First-principles data

CSe2 [P-3m1] by r2SCAN+rVV10 => spectral reflectance at 589 nm 53.42 %, refractive index at 589 nm 2.619, extinction coefficient k at 589 nm 3.065, refractive index at 193 nm 0.739, extinction coefficient k at 193 nm 2.639
Mg-V-Co-Ga compound MgVCo4Ga2 [P4/mmm] by r²SCAN => spectral reflectance at 589 nm 56.40 %, refractive index at 589 nm 4.361, extinction coefficient k at 589 nm 3.356, refractive index at 193 nm 1.628, extinction coefficient k at 193 nm 2.001
calcium scandium oxide (Ca3Sc2O7) [I4/mmm] by PBEsol => spectral reflectance at 589 nm 1.628 %, refractive index at 589 nm 1.169, extinction coefficient k at 589 nm 0.221, refractive index at 193 nm 2.229, extinction coefficient k at 193 nm 1.278
MnPt6In [P4/mmm] by r2SCAN-L => spectral reflectance at 589 nm 61.88 %, refractive index at 589 nm 3.745, extinction coefficient k at 589 nm 4.096, refractive index at 193 nm 1.588, extinction coefficient k at 193 nm 1.753
AlB2-type NbB2 [P6/mmm], +4.5% shear strain between [11-20] and [0001] by PBEsol => spectral reflectance at 589 nm 66.85 %, refractive index at 589 nm 2.038, extinction coefficient k at 589 nm 3.920, refractive index at 193 nm 2.453, extinction coefficient k at 193 nm 2.074
Ir-Al compound Ir3Al [I4/mcm], at p = 10 GPa by PBEsol => spectral reflectance at 589 nm 57.36 %, refractive index at 589 nm 3.831, extinction coefficient k at 589 nm 3.550, refractive index at 193 nm 1.694, extinction coefficient k at 193 nm 1.920
ordered Ba0.25Sr0.75O2 [Pmm2], [001]–[100] shear strain: +1.12% by HSE06 => spectral reflectance at 589 nm 6.031 %, refractive index at 589 nm 1.651, extinction coefficient k at 589 nm 0.000, refractive index at 193 nm 1.805, extinction coefficient k at 193 nm 0.164
uranium antimonide (USb2) [P4/nmm], uniaxial strain ∥ [100]: +0.5% by PBEsol => spectral reflectance at 589 nm 54.14 %, refractive index at 589 nm 3.550, extinction coefficient k at 589 nm 3.203, refractive index at 193 nm 1.293, extinction coefficient k at 193 nm 2.759
Mn3Fe3Ga2 [Pmmm] by PBEsol => spectral reflectance at 589 nm 61.54 %, refractive index at 589 nm 2.951, refractive index at 193 nm 1.518
NbSn2S3Se3 [R3], at p = 2 GPa by rev-vdW-DF2 => spectral reflectance at 589 nm 35.67 %, refractive index at 589 nm 3.124, extinction coefficient k at 589 nm 1.555, refractive index at 193 nm 1.559, extinction coefficient k at 193 nm 2.383
In2B3N3P2 [I-4m2] by PBEsol => spectral reflectance at 589 nm 62.90 %, refractive index at 193 nm 1.365, extinction coefficient k at 193 nm 1.600
1T-TiSe2 [P-3m1], -1.5% uniaxial strain along [1-100] by rev-vdW-DF2 => spectral reflectance at 589 nm 29.75 %, refractive index at 589 nm 2.377, extinction coefficient k at 589 nm 1.459, refractive index at 193 nm 1.039, extinction coefficient k at 193 nm 1.546 [lab value: unstrained TiSe2 (P-3m1): refractive index 5.92]
vanadium carbide (V2C) [Pnma] by PBEsol (remark: doubtful) => spectral reflectance at 589 nm 52.55 %, refractive index at 589 nm 3.774, extinction coefficient k at 589 nm 3.004, extinction coefficient k at 193 nm 2.451
tetragonal TaRu, uniaxial strain ∥ [001]: -1.5% by WC => spectral reflectance at 589 nm 51.86 %, refractive index at 589 nm 4.218, extinction coefficient k at 589 nm 2.796, refractive index at 193 nm 1.258, extinction coefficient k at 193 nm 3.161
hafnium cobalt silicide (Hf2Co3Si4) [P-3m1] by N12 => spectral reflectance at 589 nm 49.40 %, refractive index at 589 nm 3.121, extinction coefficient k at 589 nm 2.773, refractive index at 193 nm 1.621, extinction coefficient k at 193 nm 2.896
mercury oxide (HgO) [P63mc] by MS-PBEl => spectral reflectance at 589 nm 23.22 %, refractive index at 589 nm 2.406, extinction coefficient k at 589 nm 0.966, refractive index at 193 nm 1.710, extinction coefficient k at 193 nm 0.506 [lab value: HgO (montroydite, Pnma): refractive index 2.5 (at 589 nm)]
Ir-Rh-Pt compound IrRh2Pt12 [I4/m], at p = 20 GPa by OFR2 => spectral reflectance at 589 nm 78.71 %, extinction coefficient k at 589 nm 5.456, refractive index at 193 nm 1.027, extinction coefficient k at 193 nm 1.490
cobalt platinum nickel silicide (CoPt2Ni3Si6) [P4mm], uniaxial strain ∥ [110]: +1% by r²SCAN => spectral reflectance at 589 nm 51.26 %, refractive index at 589 nm 3.482, extinction coefficient k at 589 nm 2.914, refractive index at 193 nm 1.999, extinction coefficient k at 193 nm 2.483
zirconium palladium nickel silicide (ZrPdNi2Si4) [Pm] by PBEsol => spectral reflectance at 589 nm 54.60 %, refractive index at 589 nm 3.452, extinction coefficient k at 589 nm 3.255, refractive index at 193 nm 1.684, extinction coefficient k at 193 nm 2.569
lanthanum iridium boride (LaIr3B) [Pm-3m] by r²SCAN => spectral reflectance at 589 nm 47.01 %, refractive index at 589 nm 4.041, extinction coefficient k at 589 nm 2.257, refractive index at 193 nm 1.704, extinction coefficient k at 193 nm 2.729
B5AlN4P2 [R3] by HSE06+BSE => spectral reflectance at 589 nm 21.14 %, refractive index at 589 nm 2.702
vanadium tungsten titanium carbide (VWTi2C4) [R-3m] by r²SCAN => spectral reflectance at 589 nm 43.60 %, refractive index at 589 nm 3.273, extinction coefficient k at 589 nm 2.226, refractive index at 193 nm 2.058, extinction coefficient k at 193 nm 2.410
ordered Cu5Al0.5In0.5 [P-62m] by PBEsol => spectral reflectance at 589 nm 78.25 %, extinction coefficient k at 589 nm 3.805, refractive index at 193 nm 1.220, extinction coefficient k at 193 nm 1.785
PbSn2ZnTe4 [Pmm2], at 1.5 GPa by PBEsol => spectral reflectance at 589 nm 68.17 %, extinction coefficient k at 589 nm 5.058, refractive index at 193 nm 1.236, extinction coefficient k at 193 nm 2.049